DFT results

* Y2Pt4ZnAl3 (P-4m2): DFT (PBEsol) reflectivity R(λ = 589 nm) 59.05 %, n at 589 nm 1.728, extinction coefficient κ (λ = 589 nm) 3.072, n at 193 nm 1.311, extinction coefficient κ (λ = 193 nm) 1.768
* LaInCu2Te4 (P2/m), on the lattice of YInCu2Te4: DFT (PBEsol) reflectivity R(λ = 589 nm) 42.81 %, n at 589 nm 4.188, extinction coefficient κ (λ = 589 nm) 1.542, n at 193 nm 1.416, extinction coefficient κ (λ = 193 nm) 2.007
* Ti3IrPd2Ge2Si (Amm2): r2SCAN meta-GGA reflectivity R(λ = 589 nm) 48.65 %, n at 589 nm 3.484, extinction coefficient κ (λ = 589 nm) 2.652, n at 193 nm 1.677, extinction coefficient κ (λ = 193 nm) 2.087
* Zr2S3 (C2/m), -2.25% uniaxial strain along [100]: DFT-LDA reflectivity R(λ = 589 nm) 28.33 %, n at 589 nm 1.900, extinction coefficient κ (λ = 589 nm) 1.481, n at 193 nm 2.139, extinction coefficient κ (λ = 193 nm) 2.046
* CuTa4W5 (P4/mmm): DFT (PBEsol) reflectivity R(λ = 589 nm) 61.74 %, n at 589 nm 2.960, extinction coefficient κ (λ = 589 nm) 3.908, n at 193 nm 1.569, extinction coefficient κ (λ = 193 nm) 3.219
* TaP (tantalum phosphide) (I4_1md), -3% biaxial strain in the (100) plane: DFT (PBEsol) reflectivity R(λ = 589 nm) 52.04 %, n at 589 nm 4.310, n at 193 nm 2.596, extinction coefficient κ (λ = 193 nm) 2.819
* Mg6Rh2Pt (P-3m1), +2% biaxial strain in the (0001) plane, other dimensions held: r2SCAN meta-GGA reflectivity R(λ = 589 nm) 53.41 %, n at 589 nm 2.302, extinction coefficient κ (λ = 589 nm) 2.976, n at 193 nm 0.926, extinction coefficient κ (λ = 193 nm) 1.572
* Y4P3Bi (Pm-3m): SOGGA reflectivity R(λ = 589 nm) 37.87 %, n at 589 nm 3.103, extinction coefficient κ (λ = 589 nm) 1.773, n at 193 nm 1.675, extinction coefficient κ (λ = 193 nm) 2.149
* BaSrCo4P8 (P4/mmm), +3% biaxial strain in the (001) plane, other dimensions held: TM reflectivity R(λ = 589 nm) 45.29 %, n at 589 nm 3.093, extinction coefficient κ (λ = 589 nm) 2.421, n at 193 nm 1.965, extinction coefficient κ (λ = 193 nm) 1.960
* HfNbPtS6 (P3m1), +2% uniaxial strain along [11-20]: r2SCAN meta-GGA reflectivity R(λ = 589 nm) 36.22 %, n at 589 nm 3.717, extinction coefficient κ (λ = 589 nm) 1.031, n at 193 nm 2.171, extinction coefficient κ (λ = 193 nm) 1.801
* TaRh (Pm-3m): MGGAC reflectivity R(λ = 589 nm) 39.37 %, n at 589 nm 1.551, extinction coefficient κ (λ = 589 nm) 1.930, n at 193 nm 1.381, extinction coefficient κ (λ = 193 nm) 3.046
* IrAlO4 (I4_1md), at 10 GPa: MS-B86bl reflectivity R(λ = 589 nm) 25.68 %, n at 589 nm 2.323, extinction coefficient κ (λ = 589 nm) 1.209, n at 193 nm 2.376, extinction coefficient κ (λ = 193 nm) 0.899
* Pb5Ge6C (P3m1), on the lattice of Sn5Ge6C: DFT (PBEsol) reflectivity R(λ = 589 nm) 46.76 %, n at 589 nm 3.836, extinction coefficient κ (λ = 589 nm) 2.331, n at 193 nm 0.757, extinction coefficient κ (λ = 193 nm) 2.195
* Hf6Ga2Si (P4/mmm): DFT (PBEsol) reflectivity R(λ = 589 nm) 56.38 %, n at 589 nm 3.609, extinction coefficient κ (λ = 589 nm) 3.442, n at 193 nm 1.301, extinction coefficient κ (λ = 193 nm) 2.317
* simple cubic barium bismuthate, at 4 GPa: r2SCAN meta-GGA reflectivity R(λ = 589 nm) 0.376 %, n at 589 nm 1.094, extinction coefficient κ (λ = 589 nm) 0.087, n at 193 nm 2.313, extinction coefficient κ (λ = 193 nm) 0.831
* Pd4Cu2InGa (I4/mmm): r2SCAN meta-GGA reflectivity R(λ = 589 nm) 60.81 %, n at 589 nm 2.537, extinction coefficient κ (λ = 589 nm) 3.658, extinction coefficient κ (λ = 193 nm) 1.681
* Ca3Ga2O6 (I4/mmm), -1% uniaxial strain along [100]: HSE06 hybrid DFT reflectivity R(λ = 589 nm) 9.310 %, n at 589 nm 1.878, extinction coefficient κ (λ = 589 nm) 0.000, n at 193 nm 2.177, extinction coefficient κ (λ = 193 nm) 0.232
* Ta3Au5 (P4/mmm): DFT (PBEsol) reflectivity R(λ = 589 nm) 53.22 %, n at 589 nm 3.677, extinction coefficient κ (λ = 589 nm) 3.092, n at 193 nm 1.746, extinction coefficient κ (λ = 193 nm) 2.154
* Nb6CoRh (Pm-3): DFT (PBEsol) reflectivity R(λ = 589 nm) 67.28 %, n at 589 nm 3.476, extinction coefficient κ (λ = 589 nm) 4.740, n at 193 nm 1.294, extinction coefficient κ (λ = 193 nm) 2.793
* CeSeF (P4/nmm): DFT (PBEsol) reflectivity R(λ = 589 nm) 27.34 %, n at 589 nm 3.052, extinction coefficient κ (λ = 589 nm) 0.618, n at 193 nm 2.107, extinction coefficient κ (λ = 193 nm) 2.274
* Pb3CdSe4 (I4/mmm): DFT-LDA reflectivity R(λ = 589 nm) 57.40 %, n at 589 nm 5.240, n at 193 nm 1.135, extinction coefficient κ (λ = 193 nm) 1.604
* silicon-II: DFT-LDA reflectivity R(λ = 589 nm) 69.95 %, n at 589 nm 4.649, n at 193 nm 0.406, extinction coefficient κ (λ = 193 nm) 2.782 [experimental value: Si (Fd-3m): refractive index 3.5 (typical value)]
* PdO2F5 (P1), at 0.5 GPa: rev-vdW-DF2 reflectivity R(λ = 589 nm) 30.58 %, n at 193 nm 0.195, extinction coefficient κ (λ = 193 nm) 0.793
* Pd5PbSb (P4/mmm): r2SCAN meta-GGA reflectivity R(λ = 589 nm) 65.15 %, extinction coefficient κ (λ = 589 nm) 3.967, n at 193 nm 1.342, extinction coefficient κ (λ = 193 nm) 1.748
* Ir8Te5S7 (P1), -2.4% biaxial strain in the (001) plane: DFT (PBEsol) reflectivity R(λ = 589 nm) 49.09 %, n at 589 nm 4.289, extinction coefficient κ (λ = 589 nm) 2.393, n at 193 nm 1.871, extinction coefficient κ (λ = 193 nm) 2.104
* hexagonal strontium nickelate (P6_3/mmc): r2SCAN meta-GGA (remark: doubtful: two programs disagree under PBEsol) reflectivity R(λ = 589 nm) 35.06 %, extinction coefficient κ (λ = 589 nm) 0.270, n at 193 nm 1.540
* KNaLiCu3P2 (R3m): r2SCAN meta-GGA (remark: doubtful) reflectivity R(λ = 589 nm) 30.15 %, extinction coefficient κ (λ = 589 nm) 1.268
* HgSe (mercuric selenide) (I-43m): r2SCAN+rVV10 reflectivity R(λ = 589 nm) 27.67 %, n at 589 nm 3.001, extinction coefficient κ (λ = 589 nm) 0.767, n at 193 nm 2.010, extinction coefficient κ (λ = 193 nm) 1.224 [experimental value: HgSe (F-43m): refractive index 3.46 (at 589 nm)]
* Mg4Pt2GaGe (P-6m2): DFT-LDA reflectivity R(λ = 589 nm) 55.61 %, n at 589 nm 2.788, extinction coefficient κ (λ = 589 nm) 3.283, n at 193 nm 1.452, extinction coefficient κ (λ = 193 nm) 1.861
* Ta3SBr7 (Cm), +3% uniaxial strain along [010]: r2SCAN+D3(BJ) reflectivity R(λ = 589 nm) 23.74 %, n at 589 nm 2.888, extinction coefficient κ (λ = 589 nm) 0.175, n at 193 nm 2.500, extinction coefficient κ (λ = 193 nm) 1.150
* V5Mn3 (P4/mmm): r2SCAN meta-GGA reflectivity R(λ = 589 nm) 62.43 %, n at 589 nm 4.664, extinction coefficient κ (λ = 589 nm) 4.193, n at 193 nm 0.642, extinction coefficient κ (λ = 193 nm) 2.665
* Cs2PtF5 (P4/mmm), on the lattice of Fr2PtF5: DFT (PBEsol) (remark: doubtful: the k-mesh, or the interpolation on it, may be too coarse) reflectivity R(λ = 589 nm) 1.321 %, n at 589 nm 0.803, extinction coefficient κ (λ = 589 nm) 0.063